Simulation summary

Calculations on a freestanding sheet of SnS<sub>2</sub> with HSEsol yield an ionization potential of 7.4 eV.
With PBE, we obtain for a freestanding sheet of PtS<sub>2</sub> (bilayer, one layer rotated by 180°, S over deeper-lying S) (remark: doubtful) an ionization potential of 5.7 eV.
Calculations on Zr3Hg (space group Pm-3n) with PBE yield a density of states within about 0.4 eV of the Fermi energy of 0.793 states/eV per atom.
With PBEsol, we obtain for ZrPtGe (space group #216) an electron effective mass m* of 1.10 m_e.
Calculations on HfZrSiGeO8 (space group P2) (2 + 2 superlattice) with PBEsol yield a heat of formation of -3.0 eV atom⁻¹.
Calculations on ordered PbGe<sub>0.5</sub>Si<sub>0.5</sub> (space group #115) with PBEsol yield a volumetric mass density of 7.029 g/cm³, a mean nearest-neighbor separation of 2.695 Å, a unit cell dimension a of 4.414 Å, a cell length c of 6.244 Å and a mean Pb–neighbor distance (4 nearest neighbors) of 2.704 Å.
Calculations on PbSiSnGe (space group #6) (2/2 superlattice) with PBEsol yield a heat of formation of 0.2 eV atom⁻¹.
Calculations on ordered Al<sub>0.5</sub>Ga<sub>0.5</sub>N (space group #26) (1/1 superlattice) with PBE yield a V/N of 11 Å³ per atom.
Calculations on a freestanding sheet of Bi<sub>2</sub>SeTe<sub>2</sub> (parallel-stacked bilayer, Te on top of Te) with HSE06@PBE yield a calculated min. direct gap of 0.989 eV.
With MACE-MPA-0 (machine-learned potential), we obtain for ordered KCl<sub>0.5</sub>I<sub>0.25</sub>Br<sub>0.25</sub> (space group #13) (2/2 superlattice) a Hill-averaged shear modulus G<sub>H</sub> of 7.22 GPa, a polycrystalline Young's modulus (Hill) of 18.71 GPa, a Hill-averaged Poisson ratio of 0.296, a longitudinal sound velocity v<sub>l</sub> (polycrystalline) of 3.199 km s⁻¹, a polycrystalline transverse sound velocity of 1.723 km s⁻¹ and a Debye temperature from elastic constants of 171.8 K.
Calculations on cubic LaAlO<sub>3</sub> with MACE-MPA-0 (machine-learned potential) yield a heat of formation of -3.5 eV atom⁻¹. Experiment gives La2Al2O6 (R-3c) a formation enthalpy of -3588 kJ/mol (298 K).
Calculations on CoPtNi (space group Imm2) with PBEsol yield a V/N of 12 Å³ per atom.
With revPBE+D3(BJ), we obtain for GaAlBi2 (space group P3m1) a V/N of 32 Å³ per atom.
Calculations on ordered ZnSe<sub>0.25</sub>S<sub>0.25</sub>Te<sub>0.5</sub> (space group #156) (1/1 superlattice) with PBE+D3(BJ) yield a heat of formation of -0.5 eV atom⁻¹.
With PBEsol, we obtain for ScGaAl<sub>2</sub>O<sub>6</sub> (space group #8) (1/1 superlattice) an electron effective mass m* of 0.43 m_e.
With PBE, we obtain for Sc4AlGaN6 (space group Pmmn) (2 + 2 superlattice) a V/N of 11 Å³ per atom.
With PBE, we obtain for RuNiSi<sub>2</sub> (space group #31) a volumetric mass density of 6.894 g/cm³, a mean nearest-neighbor separation of 2.353 Å, a unit cell dimension a of 3.049 Å, a unit-cell parameter b of 5.463 Å, a cell length c of 6.245 Å and a mean Ru–neighbor distance (10 nearest neighbors) of 2.596 Å.
Calculations on ordered Cd<sub>0.25</sub>Hg<sub>0.25</sub>Zn<sub>0.5</sub>Se<sub>0.5</sub>Te<sub>0.5</sub> (space group #25) (2/2 superlattice) with PBE0 yield a calculated band-gap energy of 1.7 eV.
With r2SCAN+rVV10, we obtain for YAuGe (space group #186) (remark: doubtful: it includes the strain energy of another functional's geometry) a heat of formation of -1.0 eV atom⁻¹.
With LDA (VWN), we obtain for a freestanding sheet of TaS<sub>2</sub> a density of states within about 0.2 eV of the Fermi energy of 0.752 states/eV per atom.
With PBE+D3(BJ), we obtain for a sheet of SbGaSe2S (two layers, parallel, Se over S) (remark: doubtful) an ionization potential of 5.3 eV.
Calculations on Fe<sub>2</sub>Co<sub>3</sub>Pt<sub>3</sub> (space group #115) with PBE yield a V/N of 13 Å³ per atom.
With rev-vdW-DF2, we obtain for a freestanding sheet of VTe<sub>2</sub> (2L, θ = 0°, Te-over-hollow registry) a net magnetization of 0.3 Bohr magnetons per atom.
With PBEsol+D3(BJ), we obtain for zinc-blende GaP (space group F-43m) a hole effective mass (harmonic mean over directions) of 0.209 m_e. In experiments on it, the hole mass is 0.67 m_e (300 K).
Calculations on InAlO<sub>3</sub> (space group #8) with SevenNet-0 (machine-learned potential) yield a compression modulus of 153 GPa.
Calculations on a sheet of ZnAl2S4 (two layers, turned 180°, S over S) with LDA yield a density of states within about 0.2 eV of the Fermi energy of 0.137 states/eV per atom.
With HSE06, we obtain for a freestanding sheet of HgGeSe<sub>2</sub> (2L, θ = 180°, Se atop Se) (remark: doubtful) an ionization potential of 5.9 eV.
Calculations on a sheet of GaSe with revPBE+D3(BJ) yield a heat of formation of -0.5 eV atom⁻¹.
With PET-OMAD-S (machine-learned potential), we obtain for Mg3Sb2As4 (space group P-43m) a heat of formation of -0.1 eV atom⁻¹.
Calculations on ordered Cs<sub>0.5</sub>K<sub>0.5</sub>SnP (space group #156) (1/1 superlattice) with r2SCAN yield an electron effective mass m* of 0.15 m_e.
Calculations on EuIn2SiGe (space group P4mm) (1 + 1 superlattice) with PBEsol yield a V/N of 28 Å³ per atom.
Calculations on a freestanding sheet of WS<sub>2</sub> with LDA yield an EA of 3.9 eV.